Computed values

* tetragonal CaCdYZn intermetallic (P4mm, No. 99), on the lattice of CaMgYZn: SOGGA density of states within about 0.2 eV of the Fermi level 0.775 states/eV per atom, mean Fermi velocity 3.586 10⁵ m/s
* cubic Ni7Zn intermetallic (Fm-3m, No. 225): r²SCAN (remark: without LO-TO splitting) highest zone-center phonon frequency 307 cm-1
* orthorhombic AsAu2Cs4Sb (Amm2, No. 38): r2SCAN+rVV10+SOC mean electron effective mass 0.44 m_e
* tetragonal AsIn5N4 (I-4m2, No. 119): r²SCAN (remark: without LO-TO splitting) highest zone-center phonon frequency 528 cm-1